Calculated properties

Q: What does r²SCAN+rVV10 give for the etch step *RuO3 + *F → RuO3F(g) (the Ru is an adatom, and takes F from the terrace) on (0001) surface of ruthenium carrying 4.0 F per nm² on the terrace (1.01 nm² cell) (remark: not checked against measurements; other bonds change too; the path was followed in a higher electronic state)?
A: The reaction energy (to the adsorbed products, before desorption) is 0.27 eV.

Task: estimate the rev-vdW-DF2 result for CH2C(O)CC(C)O(a) → CHC(O)CC(C)O(a) + H(a) on the Mo(321) facet (remark: not checked against measurements).
Answer: reaction energy (each species adsorbed separately) -0.58 eV